Calculated properties

Crystal & Symmetry & System & Method & γ$_{surf}$ [J/m²] \\
\hline
ThCo2Be3Al6 & P6/mmm & (11-20) surface, no spin & DFT-r2SCAN & 1.6 \\